crystal & symmetry & case & functional & remark & result \\
\hline
TaAlN$_{2}$(11$\bar{2}$0) surface & P3m1 & 4.7-Å-thick slab & PBEsol & - & surface energy 1.65 J/m2 \\
strontium tin oxide & Imma & substitutional barium impurity at the strontium site, 1/6 substitution & PBEsol & - & substitution energy 0.11 eV \\
Pt$_{6}$CuSb & P4/mmm & substitutional zinc impurity at the platinum site (next to 4 Cu and 8 Pt), 1/24 substitution & r²SCAN & - & lattice constant a 3.946 Å; lattice constant c 7.936 Å; mean distance from the doped site to its 12 nearest neighbours 2.727 Å; change in volume per atom -0.329 % \\
MgPd5Al4 & P4/mmm & (110) surface, 6.4 Å film & HSEsol & doubtful: it includes the strain energy of another functional's geometry & surface energy 1.46 J/m2 \\
HfTiFe2Ir2Ga2 & P-4m2 & neutral Ti vacancy, 32-atom cell & PBEsol+DMFT & - & largest lasting moment of a d shell in the paramagnet 1.084 μB; largest instantaneous moment of a d shell 1.981 μB \\
KAg$_{2}$PSe$_{4}$ & I$\bar{4}$2m & - & PET-OMat-S+D3(BJ) (machine-learned potential) & - & formation energy -0.36 eV/atom \\
Zr2BTe & P63/mmc & - & r²SCAN & - & bulk modulus 122 GPa \\
In$_{6}$N$_{4}$PAs & P3m1 & substitutional oxygen impurity at the nitrogen site (site 3 of 4), 1/12 substitution & mBEEF & doubtful & net spin moment of the cell 0.000 μB; largest spin moment on one atom 0.000 μB \\
TiSiC$_{2}$ & P3m1 & - & PBEsol & - & hole mass (harmonic mean over directions) 0.330 m_e; shear modulus (Hill average) 77.23 GPa; Young's modulus (Hill average) 202.7 GPa; elastic constant C11 346.5 GPa; elastic constant C12 134.0 GPa \\
HgZnC$_{4}$N$_{4}$S$_{4}$ & P1 & neutral nitrogen vacancy, supercell size: 28 atoms & r²SCAN & - & calculated widest gap near the Fermi level 1.217 eV; calculated gap between filled and empty levels 0.781 eV \\
Na$_{2}$AgSbCl$_{6}$ & R3 & substitutional manganese impurity at the silver site, 1/4 substitution & HSE06 & - & calculated widest gap near the Fermi level 2.643 eV; calculated gap between filled and empty levels 0.000 eV; net spin moment of the cell 4 μB; largest spin moment on one atom 4.563 μB \\
Ga$_{8}$Te$_{3}$Se$_{3}$S$_{2}$ & Cm & neutral gallium vacancy (site 5 of 8), supercell size: 32 atoms & HSE06+D3(BJ) & - & calculated widest gap near the Fermi level 1.022 eV; calculated gap between filled and empty levels 0.000 eV \\